Computed values

A Cl atom (bonded to Si of the surface) of reacted ClF3 (split into Cl (on Si) and 3 × F (on Si)) on OH/H-terminated Si(100)-(2×1) (one of each per dimer, all OH on the same side of the dimer row) (coverage 0.85 per nm²) was studied in r²SCAN+rVV10 (remark: other products may be lower), where its Cl–Si(surf) bond length equals 2.03 Å and its z coordinate relative to the highest non-hydrogen atom of the slab without adsorbate equals 0.9 Å.
A Cl atom (bonded to Si, and to Al of the surface) of intact adsorbed SiH2Cl2 on amorphous Al2O3 with 7.2 F per nm² (coverage 0.90 per nm²) was studied in r²SCAN+rVV10 (remark: one small patch, and a learned potential made the glass; the surface is metastable, as it has a lower form), where its d_Cl-Si equals 2.13 Å, its Cl–Al(surf) bond length equals 2.52 Å and its z coordinate relative to the highest non-hydrogen atom of the slab without adsorbate equals 0.6 Å.